InGaZnO<sub>4</sub> in P2/m, oxygen divacancy (V<sub>O</sub>–V<sub>O</sub>), Ga and Zn ordered in rows, charge +2, on the O site with 1 Zn at 1.98 Å and 3 In at 2.15 to 2.17 Å, atom: In with 4 O at 2.16 to 2.30 Å, 2.0 Å from the defect
functional: r²SCAN ΔSCF
remark: such values missed their lab check, which had only other elements
In 3d core-level shift relative to the same site in the perfect crystal: 0.59 eV
In 3d core-level binding energy shift relative to the average over In sites in the perfect crystal: 0.57 eV
initial-state In 3d binding-energy shift with respect to the corresponding site in the pristine crystal: 1.16 eV
core-hole screening component of the indium 3d XPS chemical shift vs. the same crystallographic site in the defect-free crystal: -0.57 eV